Simulation summary

When a Co_Hf center in monoclinic HfO2 (charge -1, spin 2, about C1 symmetry, nucleus: Co with 5 O at 1.92 to 2.26 Å, part of the defect and with the most spin) is calculated with PBEsol on HSE06 geometries (remark: transition-metal guests' couplings missed their lab check; the orbital term is left out, and may be large), the ⁵⁹Co Fermi contact coupling constant is -126 MHz and the ⁵⁹Co dipolar hyperfine term A_dip (A∥ = A_iso + 2A_dip) is 35.6 MHz.
We ran DD-PBE0 on HSE06 geometries on a Co_i center in GaN (charge +1, spin 1, about C3v symmetry, nucleus: Co with 6 N at 2.13 to 2.41 Å and 6 Ga at 2.26 to 2.56 Å, part of the defect and with the most spin) (remark: transition-metal guests' couplings missed their lab check; the orbital term is left out, and may be large) and found that its ⁵⁹Co Fermi contact coupling constant is -147 MHz and its ⁵⁹Co dipolar hyperfine term A_dip (A∥ = A_iso + 2A_dip) is -14.8 MHz.